Calculated properties

When HfZrFe$_7$ [Cm] is calculated with r²SCAN, the calculated energy gap is 0.0 eV.

When ScPd$_2$Cd [Fm$\bar{3}$m] is calculated with HSE06, the calculated energy gap is 0.0 eV.

We ran r²SCAN on LuAsSb [P4/nmm] and found that its calculated energy gap is 0.0 eV.

When PbH$_3$BrClF [Pnma] (pressure: 2 GPa) is calculated with WC, the calculated energy gap is 2.4 eV.